At the DFT (r2SCAN) level, the F_i-V_Si associate in 4H-silicon carbide (quasi-cubic Si site, spin moment 1 μB in charge state -2 and 0 μB in charge state -3) (remark: such values missed their lab check) shows an emission width at 0 K (hole capture at charge -3) of 0.28 eV.